[Hg(OH)(H2O)2]⁺ cation in water, distorted T-shaped, singlet by B3LYP-D4/C-PCM with no outer waters => bond length from Hg to hydroxide 2.001 Å, shortest bond length from Hg to water 2.123 Å, longest bond length from Hg to water 2.599 Å
TiN (100), bare, trichloro(cyclopentadienyl)hafnium adsorbed, 1.16 nm² cell by transition-state theory on rev-vdW-DF2//r2SCAN+rVV10 (remark: not checked against measurements) => Arrhenius activation energy of molecular desorption (250 °C) 2.14 eV, log10 of the rate constant of molecular desorption in s⁻¹ (150 °C) -6.1, log10 of the rate constant of molecular desorption in s⁻¹ (250 °C) -1.2, log10 of the rate constant of molecular desorption in s⁻¹ (350 °C) 2.1, log10 of the rate constant of molecular desorption in s⁻¹ (450 °C) 4.5
diamond-cubic Ge (Fd-3m), Se on Ge's site, charge +1, 1 unpaired electron by DFT-r2SCAN => distance from Se to Ge (the nearest Ge) 2.59 Å, distance from Se to Ge (the 2nd to 4th nearest Ge) 2.63 Å
H3O⁺-assisted Si–O scission of Si(NH2)(OH)2-OSiH3 (SiON cluster model) by HF in water, 3 further explicit waters, etchant at 1 mol/L, its parts already together, associative path by PBE0-D3(BJ)/SMD//B3LYP-D4 (remark: this method missed its lab check; probably overstates the barrier, as another protonated group would leave first) => Gibbs energy barrier at 25 °C (largest rise from the reactants or any minimum reached first) 50.5 kJ/mol, log10 of the Eyring rate per bond in s⁻¹ (25 °C, 1 mol/L of preassociated etchant) 4.0
LiRhSn4 (I4/mcm), r2SCAN structure by r2SCAN + Boltzmann transport with a constant mean free path (remark: not checked against measurements) => transverse orbital magnetoresistance Δρ/ρ (averaged over three axes, with field times mean free path at 100 T nm) 5.4 %, transverse orbital magnetoresistance Δρ/ρ (averaged over three axes, with field times mean free path at 1000 T nm) 140 %, longitudinal orbital magnetoresistance Δρ/ρ (averaged over three axes, with field times mean free path at 100 T nm) 2.9 %, longitudinal orbital magnetoresistance Δρ/ρ (averaged over three axes, with field times mean free path at 1000 T nm) 33 %
the gas-phase ligand exchange SiH2Cl2 + SiH3N(CH3)2 → SiHCl2N(CH3)2 + SiH4 by transition-state theory with Eckart tunneling on PW6B95-D3(BJ)//ωB97X-D3(BJ) (remark: not checked against measurements; part of the path wasn't followed, so the barrier may be higher) => log10 of the rate constant in cm³ molecule⁻¹ s⁻¹ (100 °C, high-pressure limit) -25.5, log10 of the rate constant in cm³ molecule⁻¹ s⁻¹ (200 °C, high-pressure limit) -23.5, log10 of the rate constant in cm³ molecule⁻¹ s⁻¹ (300 °C, high-pressure limit) -22.1, log10 of the rate constant in cm³ molecule⁻¹ s⁻¹ (400 °C, high-pressure limit) -21.1
m-HfO2, arsenic on the oxygen site (As_O), on the O site with 3 Hf neighbours at a mean 2.08 Å, net spin 1 μB at charge 0 and 0 μB at charge -1 by DFT-r2SCAN (remark: one charge is never the lowest (negative U); such values missed their lab check) => relaxation energy (charge 0, from the geometry of charge -1) 0.87 eV, Huang Rhys factor (charge 0, from the geometry of charge -1) 23, effective phonon energy (charge 0, along the 0/-1 configuration coordinate) 30 meV, relaxation energy (charge -1, from the geometry of charge 0) 0.89 eV, Huang Rhys factor (charge -1, from the geometry of charge 0) 23, effective phonon energy (charge -1, along the 0/-1 configuration coordinate) 31 meV
the gas-phase dissociation Al(vinyl)3⁺ → Al(vinyl)2 + C2H3⁺ by ωB97M-V//ωB97X-D3(BJ) (remark: not checked against measurements) => dissociation energy at 0 K 3.59 eV
low quartz (O2Si), defect pair of arsenic on the silicon site and interstitial hydrogen (As_Si–H_i), charge -1, spin 1/2, about C1 symmetry, nucleus: Si with 4 O at 1.60 to 1.63 Å, 3.04 Å from the atom with the most spin by DFT-HSE06 (remark: this charge is never the stable one; the isotropic part lacks core polarization) => principal ²⁹Si hyperfine value (smallest in size) -10.3 MHz, principal ²⁹Si hyperfine value (middle in size) -10.5 MHz, principal ²⁹Si hyperfine value (largest in size) -13.5 MHz
the aqueous cleavage of the Si-Si bond of SiH2(OH)-SiF3 (a cluster model of silicon) by F⁻, 3 further explicit waters, etchant at 1 mol/L, associative path by r2SCAN-D4/SMD//B3LYP-D4 (remark: this method missed its lab check; no saddle was found, so a constrained structure stands in for it; in ωB97M-V/SMD it lies below a neighboring minimum, so is no barrier from that side) => Gibbs energy of the third transition state relative to the separated reactants (Si-O forms, 25 °C) 13.1 kJ/mol
H_i defect in amorphous In-Ga-Zn oxide, cation ratio In:Ga:Zn = 1:3:6, 154-atom sample no. 2 by DD-PBE0 + transition-state theory with r2SCAN prefactors (remark: a learned potential made the glass; the activation energy is too high, to judge by measurements) => activation energy of the defect's diffusivity (charge +1, 100 to 400 °C) 1.29 eV, log10 of the diffusivity's Arrhenius prefactor in cm²/s (charge +1, 100 to 400 °C) -0.6
the gas-phase insertion ScCl3 + SiH2 → Sc(SiH2Cl)Cl2 by PBE0-D3(BJ)//ωB97X-D3(BJ) (remark: the same calculation in ωB97M-V missed its lab check on transition metals' reaction enthalpies; the bond is only partly broken in the product) => reaction enthalpy at 298 K -180.0 kJ/mol